* Sn2S3Se (Cm), Cm order with 42% unlike pairs: DFT-LDA formation energy -0.48 eV per atom
* TiZrC2 (P4/nmm): SevenNet-l3i5 (machine-learned potential) formation energy -0.80 eV per atom
* Al5Cu (Pmmn), at a pressure of 3 GPa: EAM (force field) cell volume per atom 14.4 A^3/atom
* beta-GaN, (110) biaxial strain, ε = +3%: r²SCAN+D4 electron effective mass 0.15 m_0 [lab value: unstrained GaN (zincblende, F-43m): electron mass 0.15 m_e]